Calculated properties

r2SCAN gives Rb2UF8 in Imm2 a nearest-neighbour U–F distance of 2.09 Å and a nearest-neighbour Rb–F distance of 2.73 Å.

r2SCAN predicts that LiO5SiTa in P21/c has a convex hull distance ΔE_hull of 0.0 meV/atom, a cohesive energy (E_coh) of 6.54 eV atom⁻¹, a ρ of 5.15 g/cc and a ΔEf with SOC of -2.984 eV atom⁻¹.

r2SCAN+rVV10 gives PtS4Sn in C2/m a convex hull distance ΔE_hull of 3 meV/atom, a cohesive energy (E_coh) of 4.15 eV atom⁻¹, a ρ of 5.84 g/cc and a ΔEf with SOC of -0.502 eV atom⁻¹.

r2SCAN gives Al2La8Ni in C2/m an unscreened Drude plasma frequency ħω_p of 2.38 eV, a minimum Drude plasma frequency over polarization directions of 2.00 eV, a lowest plasmon energy of 11.23 eV, a −ε′/ε″ (633 nm) of 0.25, an αs (opaque sample) of 36 % and a VLT (10 nm film) of 18 %.

r2SCAN+rVV10 gives Ba3ScTe5 in P63/mcm a DOS(EF) of 0.15 per eV per atom.

r2SCAN predicts that Al3Ca2Pt2Sn in Cm has an average interband ε₂ between 800 and 2500 nm of 29.

HSE06 gives CsDy(SeO4)2 in P-3 (remark: 4f levels left out) a calculated minimum direct energy gap of 6.24 eV.

r2SCAN gives AgGaMg3 in C2/m an unscreened Drude plasma frequency ħω_p of 6.02 eV, a minimum Drude plasma frequency over polarization directions of 5.50 eV, a lowest plasmon energy of 11.39 eV, a −ε′/ε″ (633 nm) of 1.1, an αs (opaque sample) of 19 % and a VLT (10 nm film) of 15 %.

r2SCAN+U gives CsMn3O6 in C2/m a nearest-neighbour Mn–O distance of 1.90 Å and a nearest-neighbour Cs–O distance of 3.08 Å.

r2SCAN gives PdPt2Zn8 in Immm a nearest-neighbour Pt–Zn distance of 2.59 Å, a nearest-neighbour Pd–Zn distance of 2.60 Å and a nearest-neighbour Zn–Zn distance of 2.65 Å.

r2SCAN predicts that Ca2HfN4Ta in P2/m has a Ca 3d PDOS at EF (states/eV/Ca atom) of 0.15, a Hf 5d PDOS at EF (states/eV/Hf atom) of 0.22, a Ta 5d PDOS at EF (states/eV/Ta atom) of 0.61 and a N 2p PDOS at EF (states/eV/N atom) of 0.077.

r2SCAN predicts that GaSnTi6 in Pm-3 has a Drude plasma frequency of 2.79 eV, a root-mean-square Fermi velocity of 2.45 ×10⁵ m/s, a ρλ of 16.9 ×10⁻¹⁶ Ω m² and a current spin polarization of 22 %.

r2SCAN gives Ag3CaMg9 in C2/m a bandwidth of hyperbolic dispersion of 0.00 eV and an average interband ε₂ between 800 and 2500 nm of 47.

HSE06 gives Cu6Se8TaV in P-4m2 a bandgap calculated with spin–orbit coupling (SOC) of 1.80 eV.

r2SCAN predicts that AlHfPt5 in P4/mmm has a ρ × λ (worst axis) of 37.4 ×10⁻¹⁶ Ω m².

r2SCAN predicts that Sc3MgRh2 in P4/mmm has an ε′(633 nm) of -4.0 and an absorptive part ε2 of the complex permittivity for 633 nm light of 13.

r2SCAN predicts that CuF6KSc in C2 has an electron effective mass mn* (density of states) of 17 m₀, an effective density of states for electrons at T = 300 K of 1.8e+21 per cm³, a gap to the next-higher conduction band in the same spin channel of 3.36 eV, an exchange splitting between the conduction band minima of the two spin channels of 3.40 eV, a density-of-states mass md* for holes of 19 m₀ and a valence-band effective DOS at 300 K of 2.1e+21 per cm³.

r2SCAN gives Ag2AuPt3 in P-3m1 (remark: metallic, and in good metals electrons carry most of the heat) a B/G of 3.49, a longitudinal sound velocity of 3.92 km s⁻¹, a transverse speed of sound of 1.79 km s⁻¹, a vm of 2.01 km s⁻¹, a Debye temperature (ΘD) of 237 K and an amorphous limit of the lattice thermal conductivity of 0.65 W/m-K.

r2SCAN gives MnCoGa in I4mm a shear elastic modulus of 71.4 GPa, an elastic modulus of 186 GPa, a Poisson's ratio ν of 0.30, a ρ of 7.94 g/cc, a bulk modulus (K) of 156 GPa and a universal anisotropy index A^U of 1.6.

r2SCAN+rVV10 gives Na2TlPSe4 in P-421c a convex hull distance ΔE_hull of 0.0 meV/atom, a cohesive energy (E_coh) of 3.11 eV atom⁻¹, a ρ of 4.88 g/cc and a ΔEf with SOC of -0.724 eV atom⁻¹.

r2SCAN predicts that Ag8Al4Zn in C2/m has a 400–700 nm absorption cross section per volume of a sphere in water in the small-particle limit of 15 μm²/μm³ and a 700–1350 nm absorption cross section per volume of a sphere in water in the small-particle limit of 3.2 μm²/μm³.

HSE06 predicts that AgSbF6 in P42/mcm has a calculated VBM–CBM gap of 3.70 eV.

HSE06 predicts that CaIn4S8Sn in R3m has a calculated VBM–CBM gap of 0.00 eV.

r2SCAN+rVV10 predicts that Ba2Ag4Sb3As in P-4m2 has an unscreened Drude plasma frequency ħω_p of 3.92 eV, a minimum Drude plasma frequency over polarization directions of 1.99 eV, a lowest plasmon energy of 11.38 eV, an αs (opaque sample) of 51 %, a VLT (10 nm film) of 39 % and a bandwidth of hyperbolic dispersion of 0.18 eV.

r2SCAN predicts that YAG (Y3Al5O12) in Ia-3d has an electron effective mass mn* (density of states) of 1.1 m₀, an effective density of states for electrons at T = 300 K of 2.9e+19 per cm³, a spacing of the two lowest CBs of 0.24 eV, a hole mass of 3.5 m₀, a density-of-states mass md* for holes of 5.4 m₀ and a valence-band effective DOS at 300 K of 3.2e+20 per cm³.

r2SCAN gives Co3Ga2Mg in P4/mmm (remark: With all its spins parallel, the crystal lies 33 meV per spin above this order in r2SCAN, which is far less than in the model. So its spins don't follow the model, and none of these values can be relied on) a paramagnetic Curie temperature θp of -822 K.

r2SCAN predicts that AgF5Ru in C2/c has a number of electrons in occupied 4d states per Ag atom of 9.9, an occupied Ag 4d band center relative to the valence band maximum of -1.07 eV, a number of electrons in occupied 4d states per Ru atom of 5.6, an occupied Ru 4d band center relative to the valence band maximum of -3.75 eV, a number of electrons in occupied 2p states per F atom of 5.5 and an occupied F 2p band center relative to the valence band maximum of -4.87 eV.

r2SCAN gives Ag2Pd4Sr in I4/mmm a mean net atomic charge of Sr from Bader analysis of 1.39 e, a mean net atomic charge of Pd from Bader analysis of -0.35 e and a mean net atomic charge of Ag from Bader analysis of 0.00 e.

r2SCAN predicts that Y2RhAl3 in R-3m has an Y 4d PDOS at EF (states/eV/Y atom) of 0.74, a Rh 4d PDOS at EF (states/eV/Rh atom) of 0.50 and an Al 3p PDOS at EF (states/eV/Al atom) of 0.27.

r2SCAN+rVV10 gives C10H24Br6Ga2P2 in P-1 a hole effective mass at 17° from [110] of 1.0 m₀, a hole effective mass at 18° from [1−10] of 4.3 m₀ and an out-of-plane hole effective mass (⊥ ab) of 35 m₀.

r2SCAN gives half-Heusler ErNiSb in F-43m a CBM effective mass of 0.64 m₀.

r2SCAN+SOC gives CsOH·2H2O in Pca21 a valence-band spin splitting of 2 meV and a spin splitting of the conduction band of 0.00 meV.